compound; space group; method; result
V3YRa2O8; Cmmm; r2SCAN+U shifted to the HSE06 gap; "refractive index n (λ → ∞) 2.23; high-frequency relative permittivity 4.99; index of refraction at 589 nm 2.31; long-wavelength birefringence 0.079; refractive-index anisotropy at 589 nm 0.044; optical absorption edge at 1 μm⁻¹ (direct transitions only) 1.27 eV"
TiCaNaCl6; C2/c; r2SCAN+U+rVV10 shifted to the HSE06 gap; "refractive index n (λ → ∞) 1.75; high-frequency relative permittivity 3.07; index of refraction at 589 nm 1.79; long-wavelength birefringence 0.031; refractive-index anisotropy at 589 nm 0.035; optical absorption edge at 1 μm⁻¹ (direct transitions only) 2.89 eV"
KBaPSe4; Pnma; r2SCAN+rVV10 shifted to the HSE06 gap; "refractive index n (λ → ∞) 2.22; high-frequency relative permittivity 4.91; index of refraction at 589 nm 2.36; long-wavelength birefringence 0.075; refractive-index anisotropy at 589 nm 0.166; optical absorption edge at 1 μm⁻¹ (direct transitions only) 2.42 eV"
BiInBa2O; P21/m; r2SCAN shifted to the HSE06 gap + SOC; "refractive index n (λ → ∞) 3.50; high-frequency relative permittivity 12.3; index of refraction at 589 nm 3.44; long-wavelength birefringence 0.900; refractive-index anisotropy at 589 nm 0.810; optical absorption edge at 1 μm⁻¹ (direct transitions only) 0.45 eV"
BiCa2F; P21/c; r2SCAN+rVV10 shifted to the HSE06 gap; "refractive index n (λ → ∞) 2.85; high-frequency relative permittivity 8.12; index of refraction at 589 nm 3.62; long-wavelength birefringence 0.100; refractive-index anisotropy at 589 nm 0.425; optical absorption edge at 1 μm⁻¹ (direct transitions only) 1.73 eV"
TcTlNaBr6; P-31c; r2SCAN+rVV10 shifted to the HSE06 gap; "refractive index n (λ → ∞) 2.18; high-frequency relative permittivity 4.76; index of refraction at 589 nm 2.54; long-wavelength birefringence 0.029; refractive-index anisotropy at 589 nm 0.076; optical absorption edge at 1 μm⁻¹ (direct transitions only) 2.21 eV"
C12H14Cl2I4N2Pb; P21/c; r2SCAN shifted to the HSE06 gap + SOC; "refractive index n (λ → ∞) 2.03; high-frequency relative permittivity 4.10; index of refraction at 589 nm 2.23; long-wavelength birefringence 0.183; refractive-index anisotropy at 589 nm 0.158; optical absorption edge at 1 μm⁻¹ (direct transitions only) 2.13 eV"
AgBiSe2; P-3m1; r2SCAN+rVV10 shifted to the HSE06 gap; "refractive index n (λ → ∞) 4.14; high-frequency relative permittivity 17.1; index of refraction at 589 nm 5.50; long-wavelength birefringence 0.007; refractive-index anisotropy at 589 nm 0.554; optical absorption edge at 1 μm⁻¹ (direct transitions only) 1.39 eV"
Np2RhLi3Se6; C2/m; r2SCAN shifted to the HSE06 gap; "refractive index n (λ → ∞) 3.03; high-frequency relative permittivity 9.18; index of refraction at 589 nm 2.61; long-wavelength birefringence 0.610; refractive-index anisotropy at 589 nm 0.202; optical absorption edge at 1 μm⁻¹ (direct transitions only) 1.28 eV"
PuEr2Cs2S6; C2/m; r2SCAN+rVV10 shifted to the HSE06 gap; "refractive index n (λ → ∞) 2.14; high-frequency relative permittivity 4.59; index of refraction at 589 nm 2.28; long-wavelength birefringence 0.179; refractive-index anisotropy at 589 nm 0.284; optical absorption edge at 1 μm⁻¹ (direct transitions only) 2.24 eV"
C6H16Ag2Br4N2; P21/c; r2SCAN+rVV10 shifted to the HSE06 gap; "refractive index n (λ → ∞) 1.79; high-frequency relative permittivity 3.21; index of refraction at 589 nm 1.83; long-wavelength birefringence 0.035; refractive-index anisotropy at 589 nm 0.037; constringence 29"
Hf2LiN3; Cmcm; r2SCAN shifted to the HSE06 gap; "refractive index n (λ → ∞) 2.53; high-frequency relative permittivity 6.41; index of refraction at 589 nm 2.63; long-wavelength birefringence 0.096; refractive-index anisotropy at 589 nm 0.347; optical absorption edge at 1 μm⁻¹ (direct transitions only) 1.58 eV"